Calculated properties

formula, space group, system, theory, remark, result
Ta substituting for Cu at the coincidence interface of Al-terminated θ-CuAl2(001) with O-terminated α-quartz SiO2(0001), -, "one solute atom per 1.08 nm², matched at 3:5 surface cells, rotated by 15°, SiO2 strained by 3.5% and -0.4%", DFT-r2SCAN, "not checked against measurements; an idealized interface, with no sites tried inside the SiO2; the partner has distorted; may depend strongly on the coverage; the conductor would break within itself first; the fracture surfaces are metastable; the bare oxygen-rich face may have a lower form", "E_seg,FS (substitutional site in bulk CuAl2, solute on the CuAl2 fracture surface, negative if favourable) -0.97 eV"
"otherwise bare NiSi(010) slab (Pnma, with b the smallest lattice parameter) carrying 0.9 S adatoms per nm²", -, simulation cell with a 1.13 nm² cross-section parallel to the surface, r2SCAN+rVV10, "a rebuilt layer, which a real surface needn't reach; from a provisional projection; the starting surface has a lower form", mean S–Ni bond ICOHP for added S coordinated by 1 Ni and 2 Si atoms -1.59 eV; mean S–Ni ICOBI bond order of added S atoms bonded to 1 Ni and 2 Si 0.28; mean Si–S ICOHP for added S bonded to 1 Ni and 2 Si -5.56 eV; average ICOBI bond order of the S–Si bonds of added S bonded to 1 Ni and 2 Si 0.80
am-SiO2 with 4.1 F per nm² of surface, -, "ligand transfer F* + Si(CH3)3(NMe2) → NMe2* + SiF(CH3)3, which hands NMe2 to a top Si atom (originally bonded to 3 O and 1 F), simulation cell with a 1.45 nm² cross-section parallel to the surface", ωB97M-V//r2SCAN+rVV10, "not checked against measurements; one patch of a glass that a learned potential made; the surface is metastable, as it has a lower form", "adsorption energy of the reactant in the initial state, negative when bound -0.58 eV; reaction energy ΔE = E(separated products) − E(separated reactants) -0.38 eV; final-state energy before desorption, relative to the separated reactants -0.61 eV; ΔE_des of the gaseous product 0.23 eV"
reaction Cu(P(CH3)3)(Cp)* → Cu(P(CH3)3)* + (Cp)* on Al-terminated θ-CuAl2(001) precovered with 6.6 CH3 per nm², -, 1.83 nm² of surface per periodic cell, rev-vdW-DF2, "this method missed its lab check on clean surfaces' barriers; the saddle has no imaginary mode on a rigid slab; the surface itself rearranges; the layer rearranges into a higher form than its reference, and a lower one may exist; it binds differently on the clean surface", "transition-state energy relative to that on the clean surface, both referenced to the gas phase 1.62 eV"
bare α-Al2O3(0001), -, "reaction SiH2(NHtBu)2 → SiH2(NHtBu)* + NHtBu* (dissociative adsorption), 1.37 nm² cell", HSE06-D3(BJ)//r2SCAN+rVV10, -, computed thin-slab band gap including surface states before the reaction 6.16 eV; highest occupied orbital energy E_HOMO of the unreacted slab (vacuum level at zero) -7.43 eV; vacuum-referenced LUMO level of the slab prior to the reaction -1.27 eV
V_P near the Al2O3/InP(001) interface with In termination, -, "4.9 Å into the InP from interface 2, the lower cation-terminated (001) face of InP against Al2O3, at a site bonded to 4 In", TASK, one site in one model; the same calculation in HSE06 missed its lab check, (+1/-1) charge transition level above the VBM of InP 0.76 eV
ordered Hf0.5Zr0.5O2, P-1, "Sr on the Hf site (Sr_Hf), ordered alloy", r2SCAN with HSE06 band edges + a polaron self-interaction correction, a charge may not be stable, "0–0 transition energy for electron capture starting from charge state -1 4.08 eV; Franck-Condon shift dFC for capture of an electron by a center of charge -1 1.32 eV; mean phonon energy of the q → q − 1 electron-capture transition with q = -1 65 meV; lower bound on the HR factor for electron capture at charge -1 20.4; classical barrier for nonradiative electron capture in the -1 charge state 1.43 eV; spectral width of the emission at T = 300 K (e⁻ capture, initial q = -1) 0.75 eV"
cation-codoped polar orthorhombic HfO2 containing Y (12.5% of cation sites) and Mo (6.25% of cation sites), -, "mechanically free, single Hf26Y4Mo2O64 SQS, monodomain, long axis as 1, polarization as 3, sign of P taken from the fluorite reference", DFT (LDA), not checked against measurements, elastic tensor component C11 358 GPa; elastic tensor component C22 373 GPa; elastic tensor component C33 368 GPa; elastic tensor component C23 127 GPa; elastic tensor component C13 115 GPa; elastic tensor component C12 142 GPa
isolated Al adatom at an Ag-alloyed A-type step edge on Al(111) (Ag in alternate edge sites), -, -, transition-state theory on PBEsol with r2SCAN+rVV10's prefactor, "the same calculation in r2SCAN+rVV10 missed its lab check on barriers; the adatom is metastable, as it's lower once it enters or rearranges the surface; the added element's arrangement is assumed; only a scale, as the barrier is under 3 kT", single-path rate of terrace migration by hopping at 25 °C 6.8e+11 s⁻¹; single-path rate of terrace migration by hopping at 100 °C 9e+11 s⁻¹; single-path rate of terrace migration by hopping at 250 °C 1.3e+12 s⁻¹; single-path rate of terrace migration by hopping at 400 °C 1.5e+12 s⁻¹
amorphous 2:1:3 indium-gallium-zinc oxide, -, "In atom (with a share of the trapped electrons; neighbours O at 2.15, 2.19, 2.24 and 2.24 Å; nearest metal Ga at 2.66 Å; 4.97 Å from the defect) at interstitial H (charge -1; as a hydroxyl; nearest metals Zn at 2.4 Å, Ga at 2.4 Å, In at 2.6 Å, In at 2.8 Å and Zn at 3.0 Å)", HSE06 on r2SCAN geometries, "such values missed their lab check, which had only other elements; a learned potential made the glass; metals trap two of the electrons, and in HSE06 such forms are almost never as stable as charge +1; the sign means little, as η is near 1", ¹¹⁵In NMR quadrupolar coupling parameter C_Q 254 MHz; electric field gradient asymmetry parameter 0.96
silicon carbide (SiC), P63mc, "As on Si's site at the Si core of the Frank partial of vacancy type, 4H polytype, b = 1/4[0001], line direction ⟨11-20⟩, fault plane (0001), lowest-energy core found, one defect every 12.3 Å along the line", DFT-r2SCAN, -, "shortest bond length of As at the dislocation core in the +1 charge state 1.92 Å; net atomic charge of As at the dislocation core from Löwdin population analysis, charge state +1 0.74 e; distance of the lowest-energy site from the dislocation core centre, charge state +1 3.5 Å; excess Voronoi volume, in the undecorated dislocation core, of the lowest-energy site for defect charge +1 13.7 %"
"AlN(0001), with three F for every four top Al atoms, after replacing 6.0 N per nm² by 3 F each", -, "reaction N(surface) + 3/2 F2(g) → 3 F(surface) + 1/2 N2(g), simulation cell with a 1.00 nm² cross-section parallel to the surface", r2SCAN+rVV10, "not checked against measurements; a rebuilt layer, which a real surface needn't reach; the polar slab has an unscreened field", "avg. reaction energy, zero to current coverage -11.94 eV"